Simulation summary

| crystal | space group | system | theory | remark | result |
|---|---|---|---|---|---|
| tetragonal BaLa2MnO5 (1 0 2) surface | No. 140 | - | r²SCAN+U | - | surface energy 0.96 J/m² |
| Pt3Bi2Sb | Cmcm | (100) surface | r2SCAN | - | adsorption energy of whole H2S in r2SCAN -0.33 eV |
| tetragonal ordered Mg0.5Cd0.25Zn0.25Se | No. 121 | - | r²SCAN+rVV10 | - | elongation of the equilibrium shape 1; flatness of the equilibrium shape 1.01; share of the equilibrium shape on its main form of face 66 %; mean surface energy of the equilibrium shape 0.57 J/m²; formation energy of a 5 nm particle -0.984 eV per atom; sphericity of the equilibrium shape 0.90 |
| NaCu2Sn | P-3m1 | - | r²SCAN+rVV10 | - | net magnetic moment 0.00 μB per atom |
| V4CoNi3Cu4 | P2/m | - | r2SCAN | the magnetic order is undecided | net magnetic moment 0.00 μB per atom |
| tetragonal BaPdGe3 | No. 107 | - | r2SCAN | - | volume 21.8 Å³ per atom |
| cubic Pr2Ti2O7 (praseodymium titanate) | No. 227 | - | r2SCAN | - | density 5.81 g/cm³; energy above competing phases 58 meV/atom |
| cubic Be2C (beryllium carbide) | No. 225 | - | QSGW | - | calculated band gap 2.61 eV |